Computed values

Zr₄ZnGaC₂ (P6̄m2), (112̄0) slab, 6.6 Å thick; DFT (LDA) (remark: doubtful: it includes the strain energy of another functional's geometry); surface energy 1.98 J/m2